DFT results

monoclinic HfO2 [P21/c], Si on Hf's site next to Zr on Hf's site, charge -1, spin 1/2, about C1 symmetry, nucleus: O with 1 Si at 1.70 Å, 1 Hf at 2.12 Å and 1 Zr at 2.14 Å, 1.7 Å from the atom with the most spin / r²SCAN on HSE06 geometries (remark: in a test radical the isotropic part was over 25% off the all-electron value) / ¹⁷O isotropic hyperfine coupling constant: -33.0 MHz / electron–nuclear dipolar coupling constant T for ¹⁷O (A∥ = A_iso + 2T): -7.52 MHz
α-Al2O3 [R-3c], La–O defect pair (La_Al–O_i), charge +1, spin 1/2, about C1 symmetry, nucleus: O with 1 O at 1.32 Å, 2 Al at 1.89 to 2.09 Å and 1 La at 2.61 Å, 1.32 Å from the atom with the most spin / DD-PBE0 on HSE06 geometries / ¹⁷O isotropic hyperfine coupling constant: -30.8 MHz / electron–nuclear dipolar coupling constant T for ¹⁷O (A∥ = A_iso + 2T): -58.4 MHz / ¹⁷O quadrupolar coupling constant C_Q: -14.8 MHz / spin-up minus spin-down electron count in the atom's Voronoi cell: 0.300 electrons